Calculated properties

RPBE//rev-vdW-DF2 gives the reaction cyclo[CH2CH2CHCHCH]* → CpH* + H* on Al-terminated Ni2Al3(10-11) an E$_{a}$ from the adsorbed reactant of 1.18 eV.